## TiN (Fm-3m), (331) surface, unreconstructed, vicinal to Ti-ended (111), lowest-energy edge termination in PBEsol at midway chemical potentials, whose least coordinated atom is Ti with 3 neighbours, with 0.67 more N atoms per period than the crystal and its terraces would have
r2SCAN+rVV10 on rescaled PBEsol geometries results
remark: not checked against measurements; run without spin, though a magnetic state lies lower
WF: 3.98 eV
lab value: TiN (Fm-3m): work function 3.74 eV

## Ir (Fm-3m), decohesion at a (111) layer of platinum atoms substituting for iridium, Pt at the cleaved surface after relaxation, Pt areal density 3.91 nm⁻², i.e. 1 per 4 in-plane primitive cells, uncharged cell, interlayer spacing 2.22 Å at the cut
DFT (r2SCAN) results
WF (of the face with Pt): 5.55 eV